HSE06@PBE predicts that a two-dimensional crystal of WS2 (bilayer, 180° twist, S on top of S) has a calculated band gap Eg of 2.20 eV.
LDA gives TiTaMo2 (C2/m) a calculated band gap Eg of 0.00 eV.
PBE+D3 predicts that PbHgSTe (P3m1) has a calculated band gap Eg of 0.32 eV.
PBEsol gives Mg3Zn3S4Se2 (R3) (superlattice with a 1 + 1 repeat) a calculated band gap Eg of 2.08 eV.